formula	space group	theory	cell volume per atom [Å3/atom]
SnSi7	R3	GFN1-xTB (tight binding)	20.5